1. initially unpassivated aluminum (111) surface with bromine adsorbed to an areal density of 4.8 atoms/nm², cell area 0.83 nm²: r2SCAN+rVV10 (remark: a rebuilt layer, which a real surface needn't reach; this method missed its lab check on level shifts) work function 5.09 eV, change in work function from the unmodified surface 0.90 eV